With TM, we obtain for a neutral vacancy on the arsenic sublattice (6-fold site) in CaPd6As4 (P-6m2, #187) (33-atom cell, μi = μi(pure element)) (remark: doubtful: it includes the strain energy of another functional's geometry) a ΔEf of 1.68 eV.

With DFT-HSE06, we obtain for a neutral vacancy on the hydrogen sublattice in Li4HF3 (Pm-3m, #221) (32-atom cell, μi = μi(pure element)) a ΔEf of 1.88 eV.

With r²SCAN+rVV10, we obtain for a neutral vacancy on the sulfur sublattice (site 1 of 2) in CsScS2 (R3m, #160) (28-atom cell, μi = μi(pure element)) a ΔEf of 4.94 eV.

Calculations on a neutral N interstitial in Pt3Ag (P-6m2) (36-atom cell, Pt-rich) with PET-MAD-S 1.6 (machine-learned potential) yield a ΔEf of 2.60 eV.

With DFT-HSE06, we obtain for a neutral vacancy on the yttrium sublattice in Mg3Y3PdAuCu (P3, #143) (27-atom cell, μi = μi(pure element)) (remark: doubtful: it includes the strain energy of another functional's geometry) a ΔEf of 2.68 eV.

Calculations on a neutral Al vacancy (site 3 of 8) in Al8PAs5Sb2 (Cm) (32-atom cell, from the pure elements) with BEEF-vdW (remark: doubtful: it includes the strain energy of another functional's geometry) yield a ΔEf of 3.70 eV.

With DFT-HSE06, we obtain for a neutral vacancy on the scandium sublattice in Cu3Au-type ScIr3 (Sc-rich limit, 32-atom supercell) (remark: doubtful: it includes the strain energy of another functional's geometry) a ΔEf of 5.58 eV.

With PET-MAD-S 1.6 (machine-learned potential), we obtain for the neutral fluorine interstitial in Ge15C (P1, #1) (C-rich limit, 32-atom supercell) a ΔEf of -1.83 eV.

With WC, we obtain for neutral interstitial strontium in SrCa2YPd (P4/mmm, #123) (30-atom cell, μi = μi(pure element)) (remark: doubtful: it includes the strain energy of another functional's geometry) a ΔEf of -0.13 eV.

With DFT-r2SCAN, we obtain for a neutral boron-on-nickel antisite defect in nickel monoboride (C2/c, #15) (B-rich limit, 32-atom supercell) a ΔEf of 1.62 eV.

Calculations on a neutral O interstitial in Hf4ZrSe6Te4 (P3m1) (45-atom cell, from the pure elements) with SevenNet-0 (machine-learned potential) (remark: doubtful: it includes the strain energy of another functional's geometry) yield a ΔEf of -2.89 eV.

With DFT-r2SCAN, we obtain for a neutral vacancy on the titanium sublattice in Zr3Ti2Pt3 (P6_3/mcm, #193) (32-atom cell, μi = μi(pure element)) a ΔEf of 2.20 eV.

With DFT-HSE06, we obtain for neutral interstitial tellurium in Cd4HgZnTe6 (R3, #146) (24-atom cell, μi = μi(pure element)) a ΔEf of 1.66 eV.

Calculations on a neutral Ca-on-Sr antisite (site 2 of 2) in Sr3Ca4Zn (P4/mmm) (32-atom cell, from the pure elements) with BEEF-vdW (remark: doubtful: it includes the strain energy of another functional's geometry) yield a ΔEf of -0.02 eV.

Calculations on a neutral vacancy on the palladium sublattice in PdAg3 (P6_3/mmc, #194) (Pd-rich limit, 24-atom supercell) with DFT-PBEsol yield a ΔEf of 1.08 eV.

With r²SCAN+SOC, we obtain for a neutral vacancy on the carbon sublattice (next to 6 W) in TaWC (P-3m1, #164) (48-atom cell, μi = μi(pure element)) (remark: doubtful: it includes the strain energy of another functional's geometry) a ΔEf of 0.28 eV.